According to r²SCAN, CuMgSe3 (C2/c) has a magnetization M of 0.0 Bohr magnetons per atom.